At the RPA@r2SCAN level, CaCd₃O₄ [Pm3̄m, no. 221] shows an energy of mixing from CaO and CdO in the Fm-3m structure of -6.063 meV/atom.